Within HSE06, Li on Ga's site next to Si on Ga's site in wurtzite GaN (P63mc) (charge 0, spin 1/2, about Cs symmetry, nucleus: Ga with 4 N at 1.95 Å, 4.37 Å from the atom with the most spin, mean of 2 alike) (remark: the isotropic part lacks core polarization) is found to have an isotropic hyperfine parameter a(⁶⁹Ga) of -6.84 MHz and a dipolar hyperfine coupling T(⁶⁹Ga) (A∥ = A_iso + 2T) of 0.81 MHz.

The Fe–In complex (Fe_Ga–In_Ga) in β-gallia (C2/m) (charge 0, spin 5/2, on the Ga site with 6 O at a mean 2.00 Å and the Ga site with 6 O at a mean 2.00 Å, about C1 symmetry, nucleus: Ga with 4 O at 1.82 to 1.85 Å, 3.35 Å from the atom with the most spin) was studied in DD-PBE0 on HSE06 geometries (remark: the isotropic part lacks core polarization), where its isotropic hyperfine parameter a(⁶⁹Ga) equals 7.01 MHz and its dipolar hyperfine coupling T(⁶⁹Ga) (A∥ = A_iso + 2T) equals 0.89 MHz.

Within PBEsol on HSE06 geometries, a Pd-for-Ga substitution (Pd_Ga) in ZB gallium(III) arsenide (charge 0, spin 3/2, about Td symmetry, nucleus: Ga with 4 As at 2.45 Å, 6.94 Å from the atom with the most spin, mean of 12 alike) (remark: the ground state is unsure; the isotropic part lacks core polarization) is found to have an isotropic hyperfine parameter a(⁶⁹Ga) of -2.22 MHz and a dipolar hyperfine coupling T(⁶⁹Ga) (A∥ = A_iso + 2T) of -0.07 MHz.